- rhombohedral NaLi2BiI6 (No. 146), (0001) in-plane biaxial strain of +3%: PBEsol (remark: without LO-TO splitting) highest phonon wavenumber at q = 0 (without LO–TO splitting) 205 1/cm
- trigonal Sc2CF2 (No. 164): PBEsol (remark: without LO-TO splitting) highest phonon wavenumber at q = 0 (without LO–TO splitting) 667 1/cm
- tetragonal InGaAsP (No. 115), +1.5% [001] uniaxial strain, lateral dimensions fixed: HISS (remark: without LO-TO splitting) highest phonon wavenumber at q = 0 (without LO–TO splitting) 363 1/cm
- cubic TiCu2Al (No. 225), (001) biaxial strain, ε_∥ = +1.6%, ε_⊥ = 0: LDA (remark: without LO-TO splitting) highest phonon wavenumber at q = 0 (without LO–TO splitting) 286 1/cm